DFT results

1. NaCuHgSnS₄ (I-4, No. 82): MACE-MPA-0 (machine-learned potential) min. optical phonon freq. at Γ (imag. as negative) 44.31 cm-1
2. MgSc₂Cd (Fm-3m, No. 225), same cell size and shape as MgSc₂In: BLYP near-Fermi-level density of states (DOS, window half-width ≈ 0.2 eV) 1.201 states/eV per atom, average v_F 2.185 10⁵ m/s
3. GeSiO4 (P2221): HSE06 formation enthalpy -2.35 eV/atom
4. CSi₅ (Imm2, No. 44): r²SCAN crystal density 2.582 g/cm3, mean nearest-neighbor separation 2.063 angstrom, a-axis lattice constant 3.556 angstrom, b lattice parameter 10.82 angstrom, c lattice constant 5.095 angstrom, mean C-site bond distance (CN = 4) 1.977 angstrom
5. Na₂YAgI₂Br₄ (P1, No. 1): r²SCANh (remark: doubtful: it includes the strain energy of another functional's geometry) ΔH_mix relative to Na₂YAgI₆ (R3) and Na₂YAgBr₆ (R3) 1.208 meV/atom
6. HgSb₂Se₂Cl₂ (C2/m, No. 12): PET-OMAD-S+D3(BJ) (machine-learned potential) Hill shear modulus 11.00 GPa, Young's modulus (Voigt–Reuss–Hill average) 29.56 GPa, Hill-averaged Poisson ratio 0.343, longitudinal sound speed in the polycrystalline material 2.700 km s⁻¹, polycrystalline shear wave velocity 1.319 km s⁻¹, Debye temperature derived from elastic moduli 150.4 K
7. Cd₅Ag (P4/mmm, No. 123): LDA near-Fermi-level density of states (DOS, window half-width ≈ 0.2 eV) 0.362 states/eV per atom
8. Cu₂Al₂SeS₃ (C2, No. 5): r²SCAN formation enthalpy -0.93 eV/atom
9. InAlN2 (R3m), -0.8% biaxial strain in the (10-10) plane: PBEsol min. optical phonon freq. at Γ (imag. as negative) 135.8 cm-1, κ_l,avg (300 K) 83.16 W/(m K), κ_L (⊥ c, 300 K) 92.54 W/(m K), lattice thermal conductivity κ_L along c at room temperature 64.40 W/(m K), mean phonon thermal conductivity κ_ph at room temperature, excluding phonon-isotope scattering 84.10 W/(m K)
10. MoCoAl₅ (P4/mmm, No. 123): PBEsol near-Fermi-level density of states (DOS, window half-width ≈ 0.2 eV) 0.589 states/eV per atom, near-E_F spin polarization -5.99 %, Hill shear modulus 72.22 GPa, Young's modulus (Voigt–Reuss–Hill average) 184.6 GPa, elastic stiffness constant C11 219.7 GPa, elastic stiffness constant C12 88.44 GPa
11. NaLiCu₂S₂ (Imm2, No. 44): LDA (remark: doubtful: it includes the strain energy of another functional's geometry) ΔH_mix relative to NaCuS (P63/mmc) and LiCuS (P63/mmc) 17.91 meV/atom
12. Mg₄IrPtSi₂ (P-6m2, No. 187), same cell size and shape as Mg₄IrPtAl₂: vdW-DF-cx near-Fermi-level density of states (DOS, window half-width ≈ 0.2 eV) 0.160 states/eV per atom
13. Y4AgZn (P4/mmm): WC formation enthalpy -0.19 eV/atom
14. ε-FeSi-type NiSi, +2.4% [111] uniaxial strain, lateral dimensions fixed: r²SCAN+rVV10 near-Fermi-level density of states (DOS, window half-width ≈ 0.2 eV) 0.319 states/eV per atom
15. In3AsS2 (Immm): PBEsol Debye temperature derived from elastic moduli 270.9 K
16. Y3RuAu2 (P4/mmm): r²SCAN a-axis lattice constant 3.499 angstrom, c lattice constant 10.71 angstrom, crystal density 9.652 g/cm3, mean nearest-neighbor separation 3.026 angstrom
17. Mg₃Zn₃S₂Te₄ (P3m1, No. 156): MACE-MPA-0 (machine-learned potential) bulk modulus B 42 GPa
18. TiSnTe₄ (P3m1, No. 156): r²SCAN+SOC near-Fermi-level density of states (DOS, window half-width ≈ 0.2 eV) 0.434 states/eV per atom
19. MgWRh2 (P4/mmm), +4.5% biaxial strain in the (100) plane: WC min. optical phonon freq. at Γ (imag. as negative) 115.6 cm-1
20. ZnCd₄S₃Te₂ (P1, No. 1): DD-r²SCANH+SOC theoretical energy gap 2.00 eV
21. ScPdCuGe₂ (I-4m2, No. 119), -1.2% isotropic strain within the (001) plane: rMS-RPBEl near-Fermi-level density of states (DOS, window half-width ≈ 0.2 eV) 0.349 states/eV per atom, energy relative to the unstrained structure 2.018 meV/atom, average of the two in-plane principal stresses (tension taken as positive) -1.217 GPa
22. K₂CdGeTe₄ (I-4, No. 82): r²SCAN formation enthalpy -0.70 eV/atom
23. VTa₃CN₃ (P3m1, No. 156), same cell size and shape as VW₃CN₃: PBEsol+DMFT theoretical energy gap 0.00 eV
24. SrEuPt₂Ge₆ (Amm2, No. 38): r²SCAN longitudinal sound speed in the polycrystalline material 4.058 km s⁻¹, polycrystalline shear wave velocity 2.105 km s⁻¹, Debye temperature derived from elastic moduli 256.9 K